DFT results

Formula; Space group; Case; Functional; Remark; Result
Mg12RuIn6; R-3; 99Ru Mössbauer spectrum; DFT-r2SCAN; -; "isomer shift against Ru metal (Ru) -0.71 mm/s; quadrupole coupling (Ru) -0.21 mm/s; field gradient Vzz (Ru) -2.65 ×10²¹ V/m²; field gradient's asymmetry (Ru) 0.00"
La6AsP2S3; C2/m; -; r²SCAN+rVV10; metallic, and in good metals electrons carry most of the heat; "bulk over shear modulus 1.74; longitudinal sound speed 5.09 km/s; transverse sound speed 2.91 km/s; mean sound speed 3.23 km/s; Debye temperature 322 K; minimum lattice thermal conductivity 0.68 W/(m K)"
Mg14ZnBi; P-6m2; -; DFT-r2SCAN; -; "quadrupole coupling size (Bi) 191 MHz; highest NQR line (Bi) 31.8 MHz"
ErCuSn; P63/mmc; -; DFT-r2SCAN; -; "interband ε2 (0.5 eV) 12; interband ε2 (0.75 eV) 29; interband ε2 (1 eV) 49; interband ε2 (1.25 eV) 26; interband ε2 (1.5 eV) 22; interband ε2 (2 eV) 15"